MnNiP [P-62m, #189], (10-10) plane strained biaxially by +2.4% | DFT (PBEsol) | DOS within ~0.2 eV of EF 0.603 states/eV per atom | spin polarization near EF -57.40 % | highest spin magnetic moment among all atomic sites 2.372 μ_B | mean in-plane stress σ∥ (positive = tensile) 7.102 GPa